## GaAl$_3$As$_2$P$_2$ (space group No. 6)
HSE06@PBE results
calculated E$_g$^dir: 2.127 eV